Relaxed structures from a DFT study of Si on Hf's site near the interface of Hf0.5Zr0.5O2/SiO2 on Si(001)

They can include metastable forms and reference structures, such as a clean host or a free molecule. Learned potentials proposed many of the starting structures, and made any amorphous part.

A periodic cell (H4Hf16O130Si123Zr16, charge -2), relaxed in r2SCAN:
289
Lattice="10.8885 0 0 0 10.8885 0 1.0861 -0.355 38.0228" pbc="T T T"
O 2.866 2.737 0.162
O 8.331 8.117 0.213
Si 4.047 3.862 0.289
Si 9.477 9.271 0.267
Si 1.607 1.737 0.437
Si 2.026 7.056 0.386
Si 4.125 9.397 0.446
Si 7.219 6.97 0.509
Si 7.527 1.804 0.581
Si 9.202 3.584 0.624
Si 2.846 0.063 1.64
Si 0.263 8.157 1.554
Si 8.508 0.028 1.727
Si 5.693 2.796 1.665
Si 3.051 5.473 1.734
Si 8.329 5.393 1.818
Si 5.657 8.2 1.765
Si 0.122 2.772 1.877
Si 4.294 1.394 2.999
Si 9.807 6.808 3.018
Si 1.547 9.541 3.022
Si 1.584 4.17 3.093
Si 7.059 9.584 3.068
Si 9.802 1.303 3.218
Si 6.943 4.116 3.181
Si 4.361 6.814 3.152
Si 5.655 0.044 4.403
Si 2.953 2.756 4.4
Si 2.933 8.204 4.407
Si 8.43 8.181 4.391
Si 0.28 -0.038 4.518
Si 8.369 2.72 4.458
Si 0.238 5.506 4.461
Si 5.667 5.484 4.558
Si 1.631 1.389 5.814
Si 7.005 1.381 5.808
Si 4.275 4.098 5.831
Si 9.755 4.107 5.796
Si 1.591 6.862 5.809
Si 7.083 6.855 5.831
Si 9.759 9.512 5.825
Si 4.308 9.561 5.786
Si 8.386 0.017 7.135
Si 2.979 0.039 7.182
Si 0.239 2.749 7.151
Si 5.665 2.749 7.162
Si 2.935 5.491 7.158
Si 8.42 5.469 7.184
Si 0.232 8.177 7.189
Si 5.687 8.213 7.157
Si 9.743 1.383 8.499
Si 1.585 4.136 8.519
Si 7.029 4.104 8.524
Si 4.318 6.834 8.515
Si 1.599 9.55 8.526
Si 7.051 9.571 8.531
Si 4.34 1.404 8.552
Si 9.769 6.827 8.566
Si 11.086 0.006 9.848
Si 5.718 0.051 9.894
Si 8.382 2.732 9.873
Si 2.98 2.809 9.86
Si 5.675 5.473 9.877
Si 11.126 5.466 9.911
Si 2.981 8.205 9.878
Si 8.396 8.205 9.897
Si 1.591 1.401 11.104
Si 9.718 4.102 11.228
Si 1.617 6.848 11.245
Si 7.013 6.847 11.241
Si 4.375 9.564 11.23
Si 7.059 1.387 11.31
Si 4.344 4.137 11.295
Si 9.738 9.566 11.29
Si 2.985 0.106 12.443
Si 11.104 2.679 12.468
Si 8.365 5.491 12.58
Si 3.003 5.553 12.635
Si 11.144 8.206 12.604
Si 8.367 -0.009 12.717
Si 5.707 2.764 12.671
Si 5.707 8.216 12.651
Si 1.578 4.07 13.748
Si 1.687 9.632 13.813
Si 9.759 6.84 13.939
Si 4.312 1.347 13.95
Si 9.818 1.351 13.964
Si 7.035 4.168 14.041
Si 4.28 6.976 14.085
Si 7.041 9.509 14.174
Si 2.67 2.545 15.11
Si 10.97 5.217 15.082
Si 0.581 0.214 15.234
Si 8.75 3.014 15.188
Si 5.878 5.817 15.335
Si 3.318 8.837 15.292
Si 5.142 10.445 15.26
Si 8.284 7.874 15.477
O 1.598 1.427 15.628
O 9.874 4.12 15.687
O 7.1 6.798 15.812
H 0.877 5.854 16.155
O 8.169 2.248 16.507
O 3.105 3.282 16.491
H 5.429 0 16.655
O 5.101 5.471 16.728
O 11.274 10.344 16.683
O 2.574 8.777 16.794
O 8.991 8.153 16.943
Si 1.356 9.456 17.66
O 6.464 3.622 17.881
Si 7.846 2.784 18.001
Si 2.599 3.405 18.027
O 10.096 5.968 17.963
O 1.068 3.989 18.076
Si 5.301 4.717 18.138
Si 9.848 7.554 18.201
O 11.284 8.307 18.279
O 9.212 3.543 18.48
Si 10.508 4.54 18.642
O 3.817 4.288 18.66
O 2.689 1.967 18.751
O 7.435 1.558 18.933
O 2.016 10.329 18.871
O 5.926 5.639 19.307
O 9.037 7.76 19.612
Si 2.028 0.853 19.7
O 11.373 1.297 19.919
O 6.6 10.146 19.929
Si 7.451 0.614 20.236
O 10.715 4.792 20.208
O 9.038 0.274 20.441
Si 6.33 5.214 20.83
O 2.785 0.762 21.136
Si 10.289 1.048 21.072
O 7.783 4.563 21.056
Si 9.213 7.998 21.219
Hf 6.018 8.817 21.264
O 5.23 4.148 21.411
O 6.325 6.68 21.54
O 6.988 1.352 21.585
O 10.414 8.932 21.571
O 3.417 5.927 21.662
Zr 9.68 4.491 21.824
O 9.965 2.431 21.907
O 4.169 8.381 21.987
O 7.875 8.592 21.991
O 2.587 3.471 22.055
O 9.32 6.603 22.08
Si 3.83 4.44 22.154
O 1.63 7.798 22.185
O 10.906 0.265 22.345
Si 3.089 7.278 22.438
O 5.614 10.196 22.568
Si 2.864 0.918 22.777
O 11.246 4.847 23.132
Zr 0.693 9.272 23.147
O 4.324 1.534 23.338
O 2.609 10.222 23.27
Zr 7.554 6.657 23.373
Hf 6.465 0.95 23.462
O 1.672 1.749 23.562
O 3.857 4.547 23.841
O 6.416 5.043 23.827
O 8.821 4.858 23.929
Hf 10.392 1.522 23.955
O 8.381 1.846 24.027
Hf 1.838 3.811 24.047
O 3.356 7.225 24.097
O 5.88 7.61 24.146
Zr 4.523 9.278 24.194
Zr 10.421 6.026 24.741
O 11.476 7.862 24.688
O 8.731 7.46 24.821
O 6.328 10.132 24.848
O 10.719 10.632 24.781
Zr 7.406 3.558 24.966
Hf 5.008 5.919 25.032
O 11.023 3.012 25.175
O 3.893 0.146 25.322
O 1.389 5.475 25.413
Zr 4.456 2.199 25.546
O 6.478 1.578 25.585
O 2.632 3.012 25.844
O 5.529 4.011 25.992
Hf 2.141 7.306 26.066
O 3.708 8.698 26.131
O 6.693 6.269 26.356
O 8.694 9.728 26.532
O 3.722 5.996 26.561
O 9.795 5.981 26.638
Zr 6.922 -0.239 26.708
Hf 8.305 7.565 26.825
Hf 10.586 10.437 26.831
O 1.505 0.775 26.941
O 7.922 3.662 26.94
O 1.28 9.105 26.957
O 9.955 1.465 27.054
Hf 0.949 2.718 27.126
Zr 3.091 10.453 27.059
O 4.595 1.112 27.461
O 6.563 8.81 27.593
Zr 6.501 4.893 27.908
O 1.829 6.82 28.095
O 9.942 7.892 28.114
O 7.281 1.093 28.227
O 10.39 3.894 28.214
Hf 8.861 2.482 28.401
O 2.248 3.719 28.358
O 4.878 3.766 28.606
Zr 3.368 5.455 28.558
O 8.032 6.136 28.59
Hf 9.966 5.831 28.794
O 5.183 6.457 28.895
O 10.598 10.321 28.921
O 2.747 9.634 29.035
Zr 11.689 8.482 29.062
Zr 5.557 1.886 29.173
O 7.289 3.439 29.446
Hf 5.789 8.346 29.422
O 0.896 1.844 29.453
O 5.367 10.444 29.639
O 3.724 1.48 30.023
O 11.045 6.896 30.216
O 9.224 1.844 30.325
Hf 2.34 2.938 30.259
O 2.834 5.087 30.448
O 7.386 8.198 30.449
Hf 3.622 10.342 30.623
Zr 10.86 0.472 30.661
O 9.545 4.626 30.803
O 4.48 8.48 31.015
O 11.726 9.332 30.992
O 5.832 2.491 31.317
Zr 7.892 3.21 31.445
O 1.946 0.815 31.71
O 1.04 3.637 31.739
Si 10.568 4.464 32.031
Si 7.7 8.4 32.017
O 3.492 3.357 32.15
O 7.09 4.934 32.164
Hf 11.143 7.828 32.221
O 2.395 7.196 32.337
O 9.156 7.839 32.309
O 9.869 0.117 32.408
O 7.454 9.949 32.399
Zr 2.498 5.152 32.547
Si 4.826 2.579 32.588
O 7.778 1.703 32.741
O 11.214 5.777 32.71
O 3.217 9.814 32.809
O 6.51 7.586 32.86
Si 8.388 0.244 33.025
O 4.257 1.104 33.002
Hf 4.067 7.931 33.025
Si 2.745 0.452 33.091
O 4.743 5.931 33.054
O 9.767 3.57 33.164
Si 6.391 5.933 33.185
O 5.428 3.303 33.932
O 11.202 8.692 34.02
O 1.936 0.759 34.426
O 2.43 5.208 34.526
O 7.198 5.826 34.608
O 8.23 0.056 34.653
Si 9.986 3.427 34.812
O 3.423 7.625 34.909
O 11.509 2.868 35.175
O 3.482 2.542 35.438
O 8.795 2.5 35.359
O 9.645 4.899 35.384
O 9.269 7.456 35.352
Si 1.958 1.944 35.54
Si 5.109 2.803 35.46
Si 2.455 6.469 35.537
Si 10.765 8.133 35.455
O 6.195 1.58 35.636
Si 8.495 6.049 35.569
Si 7.806 1.243 35.66
O 11.836 6.987 35.856
O 5.438 3.818 36.704
O 10.812 9.231 36.691
O 1.875 1.267 37.017
O 2.897 5.907 37.005
O 7.881 5.993 37.078
O 8.159 0.791 37.166
H 10.779 3.658 37.322
H 5.862 9.618 37.262
O 4.13 7.908 37.984

A periodic cell (H4Hf16O130Si123Zr16), relaxed in r2SCAN:
289
Lattice="10.8885 0 0 0 10.8885 0 1.0861 -0.355 38.0228" pbc="T T T"
O 2.868 2.738 0.149
O 8.331 8.121 0.205
Si 4.045 3.866 0.298
Si 9.476 9.276 0.271
Si 1.608 1.738 0.425
Si 2.018 7.05 0.389
Si 4.117 9.389 0.414
Si 7.221 6.973 0.507
Si 7.529 1.806 0.568
Si 9.201 3.587 0.602
Si 0.258 8.157 1.547
Si 2.845 0.057 1.613
Si 8.501 0.031 1.718
Si 5.693 2.791 1.652
Si 3.045 5.472 1.734
Si 5.649 8.203 1.742
Si 8.332 5.391 1.803
Si 0.118 2.775 1.857
Si 4.289 1.387 2.974
Si 9.803 6.805 3.002
Si 1.547 9.541 3
Si 7.049 9.584 3.046
Si 1.576 4.167 3.077
Si 4.361 6.817 3.134
Si 9.8 1.307 3.197
Si 6.945 4.112 3.159
Si 5.646 0.039 4.383
Si 2.947 2.748 4.377
Si 8.366 2.719 4.442
Si 0.232 5.503 4.445
Si 2.929 8.203 4.389
Si 8.42 8.178 4.369
Si 0.275 -0.039 4.494
Si 5.665 5.478 4.535
Si 1.624 1.384 5.79
Si 6.997 1.377 5.781
Si 4.27 4.093 5.801
Si 9.749 4.106 5.776
Si 7.076 6.85 5.806
Si 1.585 6.86 5.785
Si 9.751 9.511 5.795
Si 4.301 9.558 5.764
Si 8.378 0.013 7.111
Si 0.231 2.743 7.13
Si 5.655 2.744 7.14
Si 2.928 5.486 7.133
Si 5.678 8.206 7.136
Si 2.968 0.032 7.162
Si 8.411 5.465 7.165
Si 0.222 8.175 7.165
Si 4.331 1.396 8.526
Si 9.734 1.376 8.473
Si 1.579 4.13 8.489
Si 7.018 4.099 8.5
Si 4.309 6.825 8.49
Si 9.76 6.825 8.54
Si 1.586 9.544 8.503
Si 7.042 9.566 8.5
Si 11.075 0 9.83
Si 2.971 2.803 9.837
Si 5.707 0.038 9.87
Si 8.368 2.722 9.852
Si 5.663 5.465 9.859
Si 11.119 5.46 9.883
Si 2.966 8.193 9.86
Si 8.383 8.203 9.873
Si 1.582 1.399 11.078
Si 9.711 4.099 11.194
Si 1.603 6.834 11.225
Si 6.999 6.847 11.212
Si 4.365 9.55 11.204
Si 7.042 1.373 11.283
Si 4.33 4.128 11.271
Si 9.723 9.559 11.266
Si 2.979 0.1 12.411
Si 11.092 2.678 12.444
Si 8.36 5.494 12.543
Si 5.688 2.746 12.645
Si 2.985 5.535 12.62
Si 5.688 8.197 12.641
Si 11.127 8.195 12.577
Si 8.345 -0.019 12.696
Si 1.563 4.057 13.739
Si 1.677 9.624 13.763
Si 4.298 1.33 13.931
Si 9.798 1.351 13.925
Si 9.74 6.838 13.916
Si 7.026 4.165 13.979
Si 4.261 6.944 14.076
Si 7.015 9.501 14.154
Si 2.647 2.514 15.093
Si 8.737 3.031 15.133
Si 10.959 5.223 15.062
Si 0.553 0.199 15.174
Si 5.12 10.43 15.247
Si 5.864 5.768 15.31
Si 3.295 8.819 15.252
Si 8.242 7.858 15.448
O 1.576 1.393 15.617
O 9.861 4.122 15.655
O 7.065 6.775 15.775
H 0.855 5.873 16.135
O 8.113 2.289 16.439
O 3.107 3.252 16.465
H 5.398 -0.019 16.645
O 11.187 10.273 16.58
O 5.146 5.335 16.706
O 2.528 8.752 16.736
O 8.926 8.126 16.922
Si 1.271 9.396 17.562
O 10.015 5.911 17.92
Si 7.866 2.724 17.971
Si 2.574 3.396 17.986
O 6.46 3.521 18.034
O 1.061 4.023 17.996
Si 5.311 4.652 18.153
Si 9.796 7.5 18.151
O 11.243 8.223 18.186
O 9.228 3.477 18.468
Si 10.497 4.51 18.592
O 2.517 1.953 18.698
O 3.817 4.221 18.66
O 7.565 1.384 18.789
O 1.859 10.309 18.771
O 5.93 5.654 19.267
Si 1.794 0.822 19.574
O 9.026 7.699 19.584
O 11.135 1.252 19.839
O 6.474 10.168 19.973
Si 7.345 0.635 20.188
O 10.774 4.766 20.158
O 8.853 0.276 20.69
Si 6.436 5.314 20.773
O 2.485 0.718 21.039
O 7.914 4.724 21.001
Si 10.175 1.063 21.116
Si 9.312 8.039 21.153
Hf 6.023 8.833 21.343
O 10.505 9.035 21.344
O 6.763 1.558 21.38
O 5.417 4.256 21.467
O 6.35 6.764 21.496
O 3.102 3.185 21.647
O 3.415 5.923 21.666
Zr 9.774 4.596 21.8
O 9.918 2.497 21.919
O 7.968 8.586 21.949
O 4.136 8.487 22.011
Si 3.966 4.469 22.111
O 9.502 6.702 22.124
O 1.591 7.742 22.194
Si 2.907 1.675 22.29
O 10.845 0.336 22.402
Si 3.084 7.316 22.454
O 5.981 10.126 22.784
O 4.277 1.073 22.929
Zr 11.522 9.272 23.1
O 11.327 4.816 23.216
Hf 6.48 1.129 23.283
O 1.718 2.055 23.394
Zr 7.591 6.837 23.354
O 2.385 10.002 23.523
O 3.794 4.488 23.766
O 6.4 5.22 23.791
O 8.835 4.948 23.917
Hf 10.402 1.648 23.953
O 8.324 1.991 24.094
O 3.33 7.115 24.092
Zr 4.257 9.96 24.062
O 5.982 7.762 24.158
Hf 1.865 3.958 24.356
O 5.816 2.522 24.532
O 11.459 7.888 24.698
O 10.621 -0.106 24.831
Zr 10.416 6.101 24.765
O 8.79 7.531 24.846
Zr 7.394 3.803 24.935
Hf 5.046 6.147 24.998
O 6.205 -0.051 25.115
O 11.092 3.014 25.314
O 3.661 0.635 25.392
O 1.377 5.559 25.562
O 3.7 8.966 25.916
Hf 2.181 7.462 25.977
O 2.697 3.126 26.063
O 5.518 4.311 26.056
Zr 4.532 2.425 26.172
O 6.779 6.304 26.353
O 3.775 6.24 26.587
O 8.634 9.703 26.635
O 9.778 5.994 26.654
Hf 10.521 10.482 26.835
O 7.859 3.605 26.893
Hf 8.338 7.564 26.851
O 1.26 9.161 26.945
Zr 6.775 10.506 26.94
O 1.461 0.819 27.045
Zr 3.039 10.512 27.032
O 9.947 1.499 27.158
Hf 0.906 2.723 27.287
O 4.866 0.768 27.528
O 6.487 8.664 27.671
Zr 6.466 4.896 27.898
O 1.832 6.92 28.087
O 7.35 1.073 28.221
O 4.951 3.319 28.217
O 9.943 7.891 28.178
O 10.355 3.938 28.26
Hf 8.839 2.535 28.436
O 2.243 3.794 28.441
Zr 3.237 5.565 28.523
O 8.019 6.104 28.608
Hf 9.951 5.87 28.862
O 5.176 6.292 28.945
O 2.788 9.65 29.006
O 10.593 10.351 28.955
Zr 11.685 8.537 29.082
Zr 5.674 1.743 29.327
O 0.916 1.906 29.476
O 7.238 3.44 29.479
Hf 5.766 8.211 29.52
O 5.461 10.395 29.792
O 3.746 1.453 29.978
O 11.098 6.924 30.241
O 9.23 1.893 30.342
Hf 2.394 2.951 30.317
O 2.982 5.086 30.459
O 7.379 8.108 30.502
Hf 3.626 10.32 30.631
Zr 10.873 0.509 30.679
O 9.544 4.686 30.82
O 4.413 8.41 31.008
O 0.886 9.376 31.007
O 5.823 2.525 31.353
Zr 7.908 3.259 31.488
O 1.985 0.86 31.705
O 1.056 3.708 31.714
Si 10.578 4.514 32.042
Si 7.716 8.4 32.056
O 3.482 3.348 32.202
O 7.083 4.976 32.168
O 9.181 7.859 32.33
Hf 11.171 7.867 32.251
O 9.879 0.144 32.406
O 2.399 7.222 32.377
O 7.475 9.965 32.362
Si 4.832 2.598 32.641
Zr 2.516 5.186 32.562
O 7.779 1.717 32.725
O 11.222 5.814 32.737
O 3.237 9.836 32.794
O 6.511 7.619 32.914
Si 8.391 0.259 33.019
O 4.291 1.111 33.03
Si 2.772 0.476 33.096
O 9.773 3.589 33.146
O 4.743 5.955 33.073
Hf 4.069 7.95 33.085
Si 6.389 5.956 33.215
O 5.447 3.338 33.959
O 11.213 8.727 34.039
O 1.945 0.77 34.417
O 2.44 5.214 34.527
O 8.215 0.063 34.636
O 7.203 5.826 34.621
Si 9.993 3.435 34.807
O 3.415 7.628 34.937
O 11.517 2.878 35.151
O 8.797 2.503 35.33
O 9.27 7.467 35.343
O 3.488 2.557 35.43
O 9.653 4.907 35.37
Si 1.964 1.956 35.535
Si 5.114 2.82 35.485
Si 10.763 8.147 35.465
O 6.197 1.593 35.639
Si 8.506 6.056 35.575
Si 2.443 6.463 35.556
Si 7.806 1.25 35.654
O 11.825 6.987 35.847
O 5.442 3.837 36.717
O 10.815 9.241 36.696
O 1.874 1.276 37.004
O 2.876 5.889 37.014
O 8.174 0.791 37.149
O 7.891 5.99 37.077
H 5.848 9.602 37.222
H 10.775 3.656 37.297
O 4.121 7.896 37.966

A periodic cell (H4Hf16O130Si123Zr16, charge -1, net moment 1 μB), relaxed in r2SCAN:
289
Lattice="10.8885 0 0 0 10.8885 0 1.0861 -0.355 38.0228" pbc="T T T"
O 2.878 2.709 0.132
O 8.341 8.085 0.194
Si 4.053 3.837 0.31
Si 9.484 9.241 0.291
Si 1.622 1.708 0.436
Si 2.028 7.02 0.408
Si 4.126 9.355 0.438
Si 7.232 6.941 0.524
Si 7.535 1.777 0.594
Si 9.207 3.552 0.625
Si 2.854 0.028 1.629
Si 0.267 8.125 1.566
Si 8.509 -0.002 1.735
Si 5.698 2.764 1.669
Si 3.055 5.44 1.75
Si 8.34 5.361 1.821
Si 5.66 8.169 1.76
Si 0.132 2.741 1.869
Si 4.295 1.361 2.994
Si 9.811 6.775 3.023
Si 1.554 9.514 3.019
Si 1.585 4.136 3.096
Si 7.059 9.551 3.067
Si 9.81 1.275 3.214
Si 6.948 4.087 3.179
Si 4.369 6.787 3.155
Si 5.655 0.012 4.397
Si 2.956 2.72 4.394
Si 8.373 2.69 4.447
Si 8.431 8.149 4.386
Si 2.937 8.176 4.399
Si 0.241 5.474 4.46
Si 0.285 10.82 4.51
Si 5.672 5.453 4.553
Si 1.634 1.357 5.807
Si 7.008 1.352 5.794
Si 4.278 4.065 5.821
Si 9.754 4.075 5.788
Si 1.595 6.834 5.799
Si 7.085 6.823 5.824
Si 4.308 9.53 5.778
Si 9.762 9.482 5.813
Si 8.388 -0.012 7.116
Si 0.238 2.717 7.136
Si 5.668 2.717 7.148
Si 2.937 5.46 7.14
Si 5.686 8.181 7.143
Si 2.979 0.005 7.172
Si 8.421 5.437 7.173
Si 0.233 8.147 7.175
Si 4.34 1.372 8.535
Si 9.741 1.352 8.481
Si 1.585 4.106 8.497
Si 7.029 4.072 8.51
Si 4.316 6.802 8.498
Si 9.769 6.798 8.549
Si 1.598 9.517 8.513
Si 7.05 9.543 8.507
Si 11.085 -0.023 9.828
Si 2.979 2.78 9.836
Si 5.715 0.015 9.872
Si 8.381 2.698 9.855
Si 5.672 5.441 9.856
Si 11.127 5.434 9.887
Si 2.978 8.168 9.863
Si 8.393 8.18 9.87
Si 1.592 1.375 11.079
Si 9.723 4.072 11.202
Si 1.614 6.808 11.228
Si 7.008 6.824 11.208
Si 4.374 9.527 11.209
Si 7.052 1.353 11.285
Si 4.338 4.106 11.272
Si 9.733 9.537 11.263
Si 2.986 0.078 12.409
Si 11.111 2.654 12.445
Si 8.365 5.47 12.532
Si 5.696 2.729 12.641
Si 2.998 5.512 12.622
Si 5.698 8.175 12.632
Si 11.137 8.174 12.571
Si 8.359 -0.041 12.687
Si 1.584 4.028 13.75
Si 1.683 9.604 13.766
Si 4.304 1.314 13.929
Si 9.805 1.331 13.922
Si 9.749 6.811 13.903
Si 7.028 4.153 13.978
Si 4.268 6.934 14.074
Si 7.03 9.477 14.141
Si 10.966 5.196 15.048
Si 2.661 2.484 15.113
Si 8.742 3.018 15.117
Si 0.556 0.179 15.172
Si 3.31 8.813 15.25
Si 5.137 10.412 15.23
Si 5.87 5.763 15.311
Si 8.256 7.833 15.426
O 1.58 1.368 15.628
O 9.869 4.099 15.662
O 7.079 6.758 15.791
H 0.865 5.843 16.123
O 8.106 2.285 16.432
O 3.118 3.172 16.52
H 5.419 -0.041 16.629
O 11.197 10.268 16.596
O 5.138 5.354 16.719
O 2.559 8.771 16.754
O 8.958 8.108 16.903
Si 1.295 9.406 17.571
O 10.056 5.894 17.901
Si 7.852 2.735 17.951
Si 2.584 3.356 18.034
O 6.452 3.538 18.029
O 1.064 3.97 18.037
Si 9.836 7.484 18.117
Si 5.299 4.663 18.158
O 11.274 8.218 18.193
O 9.213 3.476 18.469
Si 10.498 4.488 18.585
O 3.81 4.228 18.678
O 7.549 1.409 18.794
O 2.561 1.953 18.834
O 1.861 10.314 18.802
O 5.908 5.643 19.303
O 9.065 7.665 19.56
Si 1.819 0.799 19.661
O 11.157 1.246 19.904
O 6.48 10.187 19.954
Si 7.333 0.663 20.185
O 10.714 4.755 20.162
O 8.837 0.291 20.693
Si 6.343 5.298 20.828
O 2.475 0.62 21.133
Si 10.161 1.059 21.143
O 7.814 4.698 21.099
Si 9.325 7.979 21.127
Hf 6.076 8.846 21.312
O 6.729 1.561 21.389
O 10.485 9.002 21.384
O 5.261 4.266 21.488
O 6.293 6.771 21.531
O 3.544 6.173 21.677
Zr 9.725 4.555 21.8
O 7.989 8.529 21.906
O 9.895 2.468 21.978
O 2.682 3.631 22.099
O 9.497 6.662 22.12
O 4.187 8.708 22.086
Si 3.875 4.669 22.2
O 1.646 7.886 22.192
O 10.788 0.298 22.432
Si 3.142 7.505 22.474
Si 2.705 0.779 22.737
O 6.204 10.049 22.828
O 4.315 0.805 22.996
Zr 11.44 9.262 23.134
O 11.27 4.826 23.168
Hf 6.427 1.093 23.273
Zr 7.617 6.823 23.36
O 2.376 10.188 23.439
O 1.683 1.813 23.522
O 6.409 5.252 23.809
O 3.845 4.817 23.873
O 8.819 4.929 23.941
Hf 10.33 1.602 24.01
Hf 1.926 3.854 24.04
O 8.261 1.947 24.126
O 3.394 7.432 24.12
O 5.975 7.825 24.216
Zr 4.497 9.687 24.174
O 5.754 2.49 24.535
O 11.46 7.89 24.691
O 10.613 -0.18 24.836
Zr 10.466 6.035 24.753
O 8.814 7.515 24.832
Zr 7.359 3.789 24.939
Hf 5.045 6.165 25.036
O 6.154 -0.181 25.154
O 11.069 3.069 25.204
O 3.671 0.566 25.416
O 1.457 5.564 25.423
O 2.689 3.122 25.896
Hf 2.163 7.429 26.008
O 3.748 8.928 26.049
O 5.528 4.301 26.067
Zr 4.494 2.42 26.165
O 6.822 6.274 26.349
O 3.776 6.245 26.598
O 9.841 5.988 26.656
O 8.633 9.7 26.651
Hf 8.374 7.546 26.845
O 7.878 3.58 26.883
Hf 10.519 10.478 26.863
O 1.456 0.845 27.035
O 1.264 9.16 26.957
Zr 6.758 10.466 27.005
O 9.95 1.52 27.062
Hf 0.919 2.763 27.132
Zr 3.042 10.521 27.054
O 4.884 0.792 27.533
O 6.539 8.605 27.688
Zr 6.5 4.876 27.902
O 1.802 6.86 28.085
O 7.385 1.056 28.228
O 4.959 3.337 28.235
O 10.399 3.919 28.227
O 9.955 7.886 28.184
Hf 8.886 2.513 28.432
O 2.292 3.713 28.365
Zr 3.248 5.509 28.509
O 8.059 6.081 28.604
Hf 9.993 5.85 28.851
O 5.186 6.254 28.946
O 2.762 9.646 29.048
O 10.589 10.346 28.957
Zr 11.689 8.521 29.098
Zr 5.699 1.759 29.311
O 0.899 1.885 29.508
O 7.276 3.426 29.463
Hf 5.791 8.162 29.529
O 5.487 10.343 29.731
O 3.777 1.429 29.972
O 11.107 6.904 30.245
O 9.228 1.863 30.34
Hf 2.392 2.909 30.288
O 2.935 5.05 30.424
O 7.398 8.065 30.521
Hf 3.674 10.299 30.632
Zr 10.885 0.487 30.702
O 9.579 4.643 30.806
O 4.442 8.385 31.011
O 11.73 9.349 31.024
O 5.846 2.514 31.342
Zr 7.931 3.231 31.491
O 2.011 0.818 31.698
O 1.08 3.66 31.73
Si 10.6 4.469 32.04
Si 7.731 8.368 32.075
O 3.509 3.33 32.169
O 7.107 4.956 32.164
Hf 11.179 7.83 32.27
O 9.892 0.151 32.435
O 2.415 7.188 32.37
O 9.191 7.819 32.353
O 7.5 9.938 32.362
Si 4.851 2.58 32.631
Zr 2.53 5.148 32.566
O 7.775 1.692 32.726
O 11.24 5.774 32.731
O 3.266 9.807 32.792
O 6.522 7.594 32.931
Si 8.399 0.241 33.035
O 4.312 1.086 33.005
Si 2.795 0.447 33.092
O 9.78 3.555 33.142
O 4.76 5.922 33.063
Hf 4.081 7.915 33.093
Si 6.407 5.925 33.221
O 5.454 3.315 33.955
O 11.223 8.697 34.05
O 1.968 0.741 34.411
O 2.457 5.185 34.525
O 8.21 0.036 34.646
O 7.216 5.791 34.626
Si 10.003 3.401 34.81
O 3.425 7.593 34.936
O 11.528 2.843 35.143
O 8.804 2.47 35.324
O 9.28 7.434 35.344
O 3.497 2.534 35.414
O 9.664 4.876 35.363
Si 1.978 1.923 35.54
Si 5.122 2.8 35.49
Si 10.772 8.116 35.481
O 6.203 1.57 35.634
Si 8.518 6.023 35.589
Si 2.454 6.429 35.568
Si 7.81 1.225 35.672
O 11.833 6.947 35.838
O 5.449 3.814 36.719
O 10.832 9.205 36.709
O 1.892 1.242 37.003
O 2.887 5.862 37.022
O 7.905 5.954 37.086
O 8.178 0.773 37.163
H 5.856 9.568 37.243
H 10.766 3.614 37.31
O 4.131 7.863 37.971
